First-principles data

* BaSrI4 (I4_1/amd): HSEsol calculated band-gap energy 4.0 eV